Calculated properties

Compound & Space group & Case & Theory & Remark & Result \\
\hline
trigonal platinum ditelluride & No. 164 & -1.5% biaxial strain in the (10-10) plane, other dimensions held & MACE-MPA-0 (machine-learned potential) & - & E$_{strained}$ − E$_{unstrained}$ 4.913 meV/atom; mean in-plane stress (negative in compression) -2.094 GPa \\
natisite-type lithium titanosilicate & - & +1.5% biaxial strain in the (001) plane & PET-OMat-S (machine-learned potential) & - & E$_{strained}$ − E$_{unstrained}$ 2.906 meV/atom; mean in-plane stress (negative in compression) 2.985 GPa \\
cubic aluminium antimonide & - & -0.8% uniaxial strain along [110] & PET-MAD-S 1.6 (machine-learned potential) & - & E$_{strained}$ − E$_{unstrained}$ 0.407 meV/atom; tension-positive uniaxial stress -0.562 GPa \\
monoclinic ordered SnSe$_{0.5}$Te$_{0.5}$ & No. 8 & +1.5% uniaxial strain along [001] & MACE-MPA-0 (machine-learned potential) & - & E$_{strained}$ − E$_{unstrained}$ -0.352 meV/atom; tension-positive uniaxial stress -0.030 GPa \\
rhombohedral Li$_{2}$SnMoO$_{6}$ & No. 148 & -4.5% biaxial strain in the (0001) plane, other dimensions held & DFT (LDA) & - & E$_{strained}$ − E$_{unstrained}$ 48.51 meV/atom; mean in-plane stress (negative in compression) -17.77 GPa \\
CuPt-ordered In$_{0.5}$Ga$_{0.5}$Sb & - & -2% uniaxial strain along [11-20] & DFT-r2SCAN & doubtful: it includes the strain energy of another functional's geometry & E$_{strained}$ − E$_{unstrained}$ 4.123 meV/atom \\
trigonal ordered MoS$_{1.5}$Se$_{0.5}$ & No. 156 & +3% uniaxial strain along [1-100], other dimensions held & GFN1-xTB (tight binding) & doubtful: it relaxed to a cell whose proportions differ from the given one's by over 8% & E$_{strained}$ − E$_{unstrained}$ 6.890 meV/atom; tension-positive uniaxial stress 3.857 GPa \\
monoclinic ordered Mg$_{0.25}$Zn$_{0.75}$O & No. 8 & +5.4% shear strain between [010] and [100] & rigid-ion Morse (force field) & - & E$_{strained}$ − E$_{unstrained}$ 4.292 meV/atom; shear stress τ 2.179 GPa \\
tetragonal La$_{2}$ScAlO$_{6}$ & No. 87 & +1% uniaxial strain along [100] & MACE-MPA-0 (machine-learned potential) & - & E$_{strained}$ − E$_{unstrained}$ 0.834 meV/atom; tension-positive uniaxial stress 2.181 GPa \\
tetragonal MnCo$_{4}$Ni$_{3}$ & No. 115 & -2% uniaxial strain along [001] & MACE-MPA-0 (machine-learned potential) & - & E$_{strained}$ − E$_{unstrained}$ 2.310 meV/atom; tension-positive uniaxial stress -3.181 GPa \\
monoclinic AgAl$_{3}$ & No. 12 & -1.6% biaxial strain in the (001) plane & DFT-PBEsol & - & E$_{strained}$ − E$_{unstrained}$ 3.215 meV/atom; mean in-plane stress (negative in compression) -2.149 GPa \\
tetragonal Cu$_{15}$Al$_{4}$ & No. 123 & -3% biaxial strain in the (001) plane & DFT-PBE & doubtful & E$_{strained}$ − E$_{unstrained}$ 11.68 meV/atom \\